Ag2ZnSiS4 (P-3m1) by PBE+D3(BJ) → ΔH_f -0.26 eV atom⁻¹
AlZr2 (#140), (001) plane strained biaxially by -1% by r2SCAN → V/N 20.8 Å3/atom
ordered CdS0.6Se0.4 (#160) by Stillinger-Weber (force field) → V/N 25.9 Å3/atom
SSeSn, nanosheet, in-plane uniaxial ε = +0.75%, ⊥ shortest lattice translation by rev-vdW-DF2 → electron affinity χ 5.61 eV